First-principles data

CaRhBi2 [P4/nmm], (1 0 0) slab / r2SCAN meta-GGA / work function: 3.7 eV